First-principles data

elementary step Mo(NH₃)P(PF₃)₄* → Mo(NH₃)P(PF₃)₃* + PF₃* on the Mo/N termination of β-Mo₂N(001) / RPBE//rev-vdW-DF2 (remark: this method puts whole depositions too far uphill) / reaction energy (each species adsorbed separately) -0.44 eV
a 4-atom Zn cluster on 4H-SiC(0001), with one H on each top Si atom, lowest form found, unreacted with the surface / HSE06+D3(BJ)//r²SCAN+rVV10 (remark: the same calculation in r2SCAN+rVV10 missed its lab check; a larger cell may hold a lower, longer shape) / binding energy per atom against isolated adatoms (positive if bound) 0.13 eV / binding energy per atom against free atoms (positive if bound) 0.36 eV / energy to split into adsorbed clusters of 2 and 2 atoms 0.30 eV
amorphous InGaZnO4 of low density (5.53 g/cm³), Ga atom (bonded to 4 O; 3.54 Å from the defect) at an O vacancy with one H 2.6 Å away (charge -1; as H on metal; the missing O was bonded to 2 In and 1 Zn; the metals nearest to the vacant site are In at 1.5 Å, In at 1.9 Å, Zn at 3.3 Å, Zn at 3.4 Å and Zn at 3.5 Å) / LAK on r²SCAN geometries (remark: such values missed their lab check; a learned potential made the glass; the structure isn't a minimum in HSE06; metals trap two of the electrons, and in HSE06 such forms are almost never as stable as charge +1) / quadrupole coupling C_Q of ⁷¹Ga 13.7 MHz
amorphous GeSe, reaction Ge-Se + HCl → Ge-Cl + H-Se of one molecule with one Ge-Se bond, at one 2.55 Å bond picked for a low transition state, with the attacked Ge bonded to 2 Se, and the leaving Se to 2 Ge at an angle of 107° to the bond / r²SCAN on r²SCAN+rVV10 geometries (remark: the same calculation in r2SCAN+rVV10 missed its lab check on reaction energies; a learned potential made the glass; the attacked bond doesn't fully break) / reaction energy (from the free gas and the empty glass, negative if favourable) 0.35 eV
*CHCHCCHO → *CHCHCCH + *O over Ir(100) / r²SCAN+rVV10//rev-vdW-DF2 (remark: the same calculation in rev-vdW-DF2 missed its lab check; the barrier may be too low, as DFT didn't follow the whole path) / activation barrier from the adsorbed reactant 1.26 eV
ruthenium (0001) bearing a complete H adlayer in the fcc positions, N atom (in C16H40N4Ta, which has no bond to the surface; bonded to H, 2 C and Ta) of reacted Ta(NtBu)(NEt2)3 (turned into C16H40N4Ta (with H from the slab, with no bond to the surface)), adsorption density 0.63 nm⁻² / r²SCAN ΔSCF on r²SCAN+rVV10 geometries (remark: not checked against measurements; other products may be lower; the hole is probably overscreened in this small cell) / core-level N 1s binding-energy shift (relative to N bonded to 2 C and Ta in gaseous Ta(NtBu)(NEt2)3, after adding the adsorbate-free surface's work function) 2.99 eV / final-state (screening) part of the N 1s shift (relative to N bonded to 2 C and Ta in gaseous Ta(NtBu)(NEt2)3, after adding the adsorbate-free surface's work function) -1.00 eV
the gas-phase dissociation MoO2(NH2)(iPr-amd)⁺ → MoO(NH2)(iPr-amd) + O⁺, iPr-amd: N,N'-diisopropylacetamidinato / ωB97M-V//ωB97X-D3(BJ) (remark: not checked against measurements) / dissociation energy at 0 K 11.57 eV
rearranged form of bare β-Si3N4(0001), one impact of a neutral 15 eV Ar atom, incident along the normal, aimed at a point 0.1 Å from the highest Si atom, on a line that passes 0.10 Å from Si 0.6 Å below the top and 1.66 Å from N at the top, slab at 0 K, depths below the host's highest atom, negative above it / r²SCAN molecular dynamics (remark: one trajectory, not a mean) / kinetic energy of the slab (at 1.3 fs) 0.00 eV / kinetic energy of the slab (at 8.9 fs) 0.00 eV / kinetic energy of the slab (at 16.6 fs) 0.01 eV / kinetic energy of the slab (at 24.8 fs) 0.28 eV / kinetic energy of the slab (at 30.9 fs) 2.22 eV / kinetic energy of the slab (at 47.2 fs) 6.49 eV